Q: What does r2SCAN+rVV10 give for the cubic GaN(110)/Au₂O₃(010) interface?
A: The work of separation is 2.23 J/m², the shortest distance across is 1.47 Å and the interface dipole is -1.16 eV.

Q: What does r2SCAN+rVV10 give for the cubic La(111)/WSe₂(0001) interface, coincidence cell 2 (remark: this method failed a lab check: work of separation)?
A: The work of separation is 1.18 J/m².

Q: What does r2SCAN+rVV10 give for R-3m RbSmS2(0001) on Fm-3m SrF2(111)?
A: The work of separation is 0.209 J/m², the shortest distance across is 3.00 Å and the interface dipole is -0.400 eV.

Task: estimate the r2SCAN+rVV10 result for the K₃OI(100)/Rb₃AuO(100) interface.
Answer: work of separation 0.532 J/m², shortest distance across 2.59 Å and interface dipole 0.839 eV

Task: estimate the r2SCAN+rVV10 result for the Ir(110)/InGaP₂(112) [zincblende (110)] interface, coincidence cell 3 (remark: this method failed a lab check: work of separation).
Answer: work of separation 3.88 J/m²

Q: What does r2SCAN+rVV10 give for P6/mmm BaAg5(10-10) on P4mm BaTiO3(210) (remark: this method failed a lab check: work of separation)?
A: The work of separation is 1.24 J/m².

Q: What does r2SCAN+rVV10 give for Pm-3m ZrRu(110) on P21/m MoTe2(001)?
A: The work of separation is 1.82 J/m², the shortest distance across is 2.55 Å and the contact potential is -0.437 eV.

Task: estimate the r2SCAN+rVV10 result for the tetragonal HfO₂(101)/CaZn₂As₂(0001) interface.
Answer: work of separation 0.790 J/m², shortest distance across 2.02 Å and interface dipole -0.380 eV

Q: What does r2SCAN+rVV10 give for the GaP(110)/Sc₂S₃(001) interface?
A: The work of separation is 1.24 J/m², the shortest distance across is 2.36 Å and the interface dipole is 0.645 eV.

Q: What does r2SCAN+rVV10 give for the Mo₃B₂(110)/Cu(110) interface, coincidence cell 3?
A: The work of separation is 4.25 J/m², the shortest distance across is 2.10 Å and the contact potential is 0.517 eV.

Task: estimate the r2SCAN+rVV10 result for the Ti₂Se(110)/AlP(110) interface (remark: this method failed a lab check: work of separation).
Answer: work of separation 2.23 J/m²

Q: What does r2SCAN+rVV10 give for the PbTi₃O₇(100)/LaTaO₄(001) interface?
A: The work of separation is 1.14 J/m², the shortest distance across is 1.85 Å and the interface dipole is 0.0753 eV.

Q: What does r2SCAN+rVV10 give for Fm-3m ScAs(100) on I4122 CdAs2(100) (remark: this method failed a lab check: work of separation)?
A: The work of separation is 0.693 J/m².

Task: estimate the r2SCAN+rVV10 result for F-43m BP(110) on Pn-3m SiC2N4(110).
Answer: work of separation 0.829 J/m², shortest distance across 1.47 Å and interface dipole 0.432 eV

Task: estimate the r2SCAN+rVV10 result for the AuZn(100)/cubic TaN(100) interface.
Answer: work of separation 2.03 J/m², shortest distance across 2.05 Å and contact potential 0.689 eV

Task: estimate the r2SCAN+rVV10 result for the Lu(0001)/TiC(100) interface.
Answer: work of separation 3.19 J/m², shortest distance across 2.35 Å and contact potential -1.08 eV